{"compound": "alpha-Al2O3", "space_group": "R-3c", "system": "Os on Al's site, charge +3, spin 1, about C1 symmetry", "method": "r2SCAN on HSE06 geometries", "total aluminum spin population [electrons]": 0.05, "total oxygen spin population [electrons]": 0.69, "total osmium spin population [electrons]": 1.26}
{"compound": "2H-aluminium nitride", "system": "Os at the Al position, charge state +2, total spin 1/2, point group approx. Cs", "method": "HSE06", "total aluminum spin population [electrons]": 0.06, "total nitrogen spin population [electrons]": 0.28, "total osmium spin population [electrons]": 0.66}